Computed values

1. Rh2Si2Y [I4/mmm]: HSE cell volume per atom 16 A^3/atom
2. AlNi2V [P4/mmm], (001) plane strained biaxially by -2%: GGA-PBEsol cell volume per atom 11 A^3/atom
3. ordered GaTe0.5Se0.5 [P-6m2], P-6m2 ordered phase, 33% dissimilar pairs: MACE-MPA-0+D3(BJ) (machine-learned potential) cell volume per atom 27 A^3/atom
4. Cr7V [P4/mmm]: GGA-PBEsol cell volume per atom 11 A^3/atom
5. Ge5Hg6In2Sn3Sr4 [Fmm2]: PET-MAD-S 1.6 (machine-learned potential) cell volume per atom 26 A^3/atom
6. AuInS2 [P42/m]: PET-OMat-S (machine-learned potential) cell volume per atom 35 A^3/atom
7. BaPb2Te3 [P-3m1], -0.5% biaxial strain in the (0001) plane: HSE cell volume per atom 37 A^3/atom
8. Mo2Se8TaTi [P-6m2]: rev-vdW-DF2 cell volume per atom 21 A^3/atom
9. Hf4CdGaN2 [P-6m2]: optB88-vdW cell volume per atom 16 A^3/atom
10. As2CaLi4 [R-3m]: SevenNet-0 (machine-learned potential) cell volume per atom 18 A^3/atom
11. CdH6Sr2 [I4/mmm]: GGA-PBEsol cell volume per atom 12 A^3/atom
12. As2B3GaN2 [P-6m2]: rev-vdW-DF2 cell volume per atom 17 A^3/atom